First-principles data

Compound & Case & Method & Remark & Weakening of adsorption relative to the clean surface (positive if weaker) [eV] \\
\hline
COOH adsorbed on Mo(110) with a precoverage of 2.9 (CH$_3$)$_3$CN nm⁻² & simulation cell of 1.75 nm² in the surface plane & r2SCAN+rVV10//rev-vdW-DF2 & the same calculation in rev-vdW-DF2 missed its lab check on clean surfaces; the clean surface's cell may differ in width & 0.19 \\